Calculated properties

[PET-MAD-S 1.6 (machine-learned potential)] Mg3La4Ag [P4/mmm]: volume = 30.4 Å³/atom
[DFT-PBEsol] orthorhombic VCr2GaB4 [Pmmm]: elastic Debye temperature = 795.2 K